First-principles data

With HSE06+D3(BJ), we obtain for MoSbBi (I4/mmm) (+1.5% biaxial strain parallel to (001), zero out-of-plane strain) a density of states within about 0.2 eV of the Fermi level of 0.455 states/eV per atom.

With PBEsol, we obtain for Nb$_{2}$Al (I4/mmm) (in the Nb$_{2}$In lattice) a density of states within about 0.2 eV of the Fermi level of 1.080 states/eV per atom and a mean Fermi velocity of 2.948 10⁵ m/s.

Calculations on BaCaCd2Ag2 (P-3m1) with r2SCAN yield a density of states within about 0.2 eV of the Fermi level of 0.607 states/eV per atom, a Drude plasma energy (mean over directions) of 4.417 eV, a Drude plasma energy (in the basal plane) of 5.029 eV, a resistivity times mean free path, ρλ (mean over directions) of 16.18 10⁻¹⁶ Ω m², a resistivity times mean free path, ρλ (in the basal plane) of 13.09 10⁻¹⁶ Ω m² and a resistivity times mean free path, ρλ (along c) of 30.59 10⁻¹⁶ Ω m².

Calculations on WRu$_{2}$Ni (P4/mmm) with r²SCAN+rVV10 yield a density of states within about 0.2 eV of the Fermi level of 0.515 states/eV per atom and a mean Fermi velocity of 5.087 10⁵ m/s.

Calculations on HfB (Cmcm) with AM05 yield a density of states within about 0.2 eV of the Fermi level of 0.534 states/eV per atom and a mean Fermi velocity of 4.198 10⁵ m/s.

Calculations on Hf$_{4}$CuGaC$_{2}$ (P$\bar{6}$m2) with SCAN yield a density of states within about 0.2 eV of the Fermi level of 0.459 states/eV per atom.

With LDA, we obtain for LuAuGe (P6$_{3}$mc) (under uniaxial strain of -1% in the [1$\bar{1}$00] direction) a density of states within about 0.2 eV of the Fermi level of 0.213 states/eV per atom.

Calculations on VW (Fd$\bar{3}$m) (biaxial ε$_{∥}$ = +0.75%, (111) plane) with r²SCAN+SOC yield a density of states within about 0.2 eV of the Fermi level of 0.923 states/eV per atom, a mean Fermi velocity of 4.901 10⁵ m/s, an energy relative to the unstrained cell of 1.455 meV/atom and a mean in-plane stress, positive in tension of 2.139 GPa.

With PBEsol, we obtain for AlYPd$_{2}$ (P4/mmm) (in the MgYPd$_{2}$ lattice) a density of states within about 0.2 eV of the Fermi level of 0.489 states/eV per atom, a mean Fermi velocity of 6.282 10⁵ m/s, a Drude plasma energy (mean over directions) of 5.792 eV, a Drude plasma energy (in the basal plane) of 5.927 eV, a Drude plasma energy (along c) of 5.510 eV and a resistivity times mean free path, ρλ (mean over directions) of 10.07 10⁻¹⁶ Ω m².

Calculations on Ge$_{2}$C (I$\bar{4}$m2) with vdW-DF-cx yield a density of states within about 0.2 eV of the Fermi level of 0.047 states/eV per atom.

Calculations on LaAg$_{2}$Al$_{2}$ (I4/mmm) (+1.5% biaxial strain parallel to (110), zero out-of-plane strain) with SCAN+rVV10 yield a density of states within about 0.2 eV of the Fermi level of 0.591 states/eV per atom, an energy relative to the unstrained cell of 5.339 meV/atom and a mean in-plane stress, positive in tension of 2.625 GPa.

Calculations on La4N3 (Pm-3m) with r2SCAN yield a density of states within about 0.2 eV of the Fermi level of 0.321 states/eV per atom.

With HSE12s, we obtain for Zr2Zn3Al (Pmm2) a density of states within about 0.2 eV of the Fermi level of 0.388 states/eV per atom.

Calculations on CdPtSn2O6 (Cmmm) with optB88-vdW yield a density of states within about 0.2 eV of the Fermi level of 0.079 states/eV per atom.

With TM, we obtain for Lu2RuNi3 (R-3m) (-3.6% biaxial strain in the (10-10) plane) a density of states within about 0.2 eV of the Fermi level of 0.928 states/eV per atom.

Calculations on Ti$_{4}$Si$_{3}$Pt (Cmmm) with vdW-DF3-opt1 yield a density of states within about 0.2 eV of the Fermi level of 0.649 states/eV per atom.

With HSE06, we obtain for Sc$_{3}$Zn$_{2}$Ga (P$\bar{3}$m1) a density of states within about 0.2 eV of the Fermi level of 0.500 states/eV per atom.

Calculations on TiAl3 (P63/mmc) with BEEF-vdW yield a density of states within about 0.2 eV of the Fermi level of 0.624 states/eV per atom and an energy relative to the I4/mmm structure of 76.76 meV/atom.

With LDA (VWN), we obtain for HfZrTiSe$_{6}$ (P312) a density of states within about 0.2 eV of the Fermi level of 0.155 states/eV per atom.

Calculations on W4RhAl5 (P4/m) (on the lattice of Ru4RhAl5) with HSE06 yield a density of states within about 0.2 eV of the Fermi level of 0.425 states/eV per atom.

With r²SCAN+SOC, we obtain for TlInS (Cmcm) (biaxial ε$_{∥}$ = -2.4%, (001) plane) a density of states within about 0.2 eV of the Fermi level of 0.185 states/eV per atom.

Calculations on Co$_{4}$AlIn$_{2}$Ge (Pmmm) (biaxial ε$_{∥}$ = +3%, (001) plane) with r²SCAN+rVV10 yield a density of states within about 0.2 eV of the Fermi level of 0.453 states/eV per atom, a spin polarisation near the Fermi level of -6.76 %, a largest spin moment on one atom of 0.978 μB, an energy relative to the unstrained cell of 19.66 meV/atom and a mean in-plane stress, positive in tension of 7.309 GPa.

Calculations on SnNbS3Se (P3m1) with rVV10 yield a density of states within about 0.2 eV of the Fermi level of 0.460 states/eV per atom, a shear modulus (Hill average) of 23.20 GPa, a Young's modulus (Hill average) of 58.50 GPa, an elastic constant C11 of 125.6 GPa, an elastic constant C12 of 32.12 GPa and an elastic constant C13 of 14.93 GPa.

With HSE12, we obtain for Au$_{3}$Cu$_{2}$ (Immm) a density of states within about 0.2 eV of the Fermi level of 0.208 states/eV per atom.

With PBEsol, we obtain for Pt$_{2}$B (P6$_{3}$/mmc) (+2.25% biaxial strain parallel to (0001), zero out-of-plane strain) a density of states within about 0.2 eV of the Fermi level of 0.581 states/eV per atom, an energy relative to the unstrained cell of 19.80 meV/atom and a mean in-plane stress, positive in tension of 10.45 GPa.

With rVV10, we obtain for MAX-phase Nb$_{2}$GaC a density of states within about 0.2 eV of the Fermi level of 0.459 states/eV per atom.

Calculations on Mo2TaSi3 (Amm2) with WC yield a density of states within about 0.2 eV of the Fermi level of 0.517 states/eV per atom.

With rev-vdW-DF2, we obtain for MoCu$_{4}$Al (Cmmm) a density of states within about 0.2 eV of the Fermi level of 0.486 states/eV per atom.

Calculations on YNi$_{2}$ (Fd$\bar{3}$m) (in the CmNi2 lattice) with LDA (VWN) yield a density of states within about 0.2 eV of the Fermi level of 0.504 states/eV per atom and a largest spin moment on one atom of 0.000 μB.

With LDA, we obtain for TiTaMo$_{2}$Ge$_{2}$ (P4mm) a density of states within about 0.2 eV of the Fermi level of 0.708 states/eV per atom.

Calculations on TiNbS$_{3}$Se (Cm) with vdW-DF-cx+SOC yield a density of states within about 0.2 eV of the Fermi level of 0.469 states/eV per atom.

With rSCAN, we obtain for YRu$_{2}$Ga$_{2}$C (P4/mmm) (in the YFe$_{2}$Ga$_{2}$C lattice) a density of states within about 0.2 eV of the Fermi level of 0.460 states/eV per atom.